{"formula": "PbLu2TiO6", "sg": "P21/m", "xc": "r2SCAN", "formation energy from the elements [eV atom⁻¹]": -3.14}